Simulation summary

## Rh3Pt (I4/mmm)
r2SCAN+D3(BJ)-ATM results
density of states within about 0.2 eV of the Fermi level: 1.414 states/eV per atom
mean Fermi velocity: 4.428 10⁵ m/s

## Sr2TcO4 (I4/mmm)
HLE17 results
density of states within about 0.2 eV of the Fermi level: 0.368 states/eV per atom

## HfTiTe4 (P2/m)
HSE06+D3(BJ) results
density of states within about 0.2 eV of the Fermi level: 0.208 states/eV per atom

## NpFe2Si2 (I4/mmm)
PBEsol results
density of states within about 0.2 eV of the Fermi level: 2.164 states/eV per atom
spin polarisation near the Fermi level: 71.14 %
largest spin moment on one atom: 3.066 μB

## TiZn3(0001) surface (P63/mmc), 6.4 Å thick film
vdW-DF-C09 results
density of states within about 0.2 eV of the Fermi level: 0.937 states/eV per atom

## Fe2O3(10-11) surface (R-3c), 5.8 Å thick film
r²SCAN results
density of states within about 0.2 eV of the Fermi level: 0.361 states/eV per atom
spin polarisation near the Fermi level: 24.42 %
largest spin moment on one atom: 3.195 μB

## Fe3Ga2(10-11) surface (R-3m), 6.7 Å thick film
HSE12 results
density of states within about 0.2 eV of the Fermi level: 0.193 states/eV per atom
spin polarisation near the Fermi level: 0.61 %
largest spin moment on one atom: 3.260 μB

## VMn2As (Fm-3m)
PBEsol results
density of states within about 0.2 eV of the Fermi level: 0.430 states/eV per atom
mean Fermi velocity: 2.098 10⁵ m/s
shear modulus (Hill average): 105.5 GPa
Young's modulus (Hill average): 279.3 GPa
elastic constant C11: 424.5 GPa
elastic constant C12: 183.2 GPa